DFT results

La-Rh-Pd-Sn compound LaRhPdSn (space group No. 164) by DFT (r2SCAN) -> maximum ρλ over the transport axes 25.2 ×10⁻¹⁶ Ω m²
Au-Zn-Sn compound Au8Zn2Sn (space group No. 12) by DFT (r2SCAN) -> maximum ρλ over the transport axes 13.3 ×10⁻¹⁶ Ω m²
Ti3PtC (space group Cmcm) by DFT (r2SCAN) -> maximum ρλ over the transport axes 45.5 ×10⁻¹⁶ Ω m²
SrMg2Ag2 (space group I4/mmm) by DFT (r2SCAN) -> maximum ρλ over the transport axes 15.0 ×10⁻¹⁶ Ω m²